DFT results

## Pt4GeSe5 (space group R-3m)
PET-OMat-S (machine-learned potential) results
V/N: 19.1 A^3/atom

## orthorhombic Cs3VO4 (space group Imm2, No. 44)
GGA-PBEsol results
average electron effective mass: 0.67 m₀

## orthorhombic YAu4In (space group Cmmm, No. 65)
r²SCAN results
ρ_calc: 13.14 g/cc
mean nearest-neighbour (NN) spacing: 2.840 Å
lattice parameter a: 5.600 Å
b: 9.403 Å
unit-cell parameter c: 4.759 Å
d_avg (Au site to first-shell neighbours): 2.928 Å

## monoclinic La4FeCuCo2Ge8 (space group Cm, No. 8), -1.5% biaxial strain in the (001) plane
r²SCAN results
largest La–ligand distance in the first coordination shell: 3.721 Å
perpendicular strain ε_⊥ along the (001) normal: 1.183 %

## monoclinic Pt3Ni3Ge4 (space group Cm, No. 8)
MACE-MPA-0 (machine-learned potential) results
B_0: 149 GPa

## rhombohedral MnPtS2 (space group R-3m, No. 166), no spin
RPA@PBEsol results
remark: doubtful: it includes the strain energy of another functional's geometry
total energy relative to the ferromagnetically initialized calculation: 453.9 meV per Mn atom

## TlSe-type InGaSe2 (space group I4/mcm, No. 140)
HSE results
heat of formation: -0.57 eV/atom

## rhombohedral CrSiSe3 (space group R-3, No. 148)
PBE0 results
largest atomic spin magnetic moment: 3.251 μ_B